First-principles data

Formula	Case	Functional	Remark	Reaction energy (from the separated reactants to the adsorbed products) [eV]
bare Cu(111)	reaction Ti(NMe2)4 → C8H23N4Ti* + H* (by C-H scission; Ti(NMe2)4 = tetrakis(dimethylamido)titanium), 0.88 nm² cell	r2SCAN+rVV10	not checked against measurements	-1.12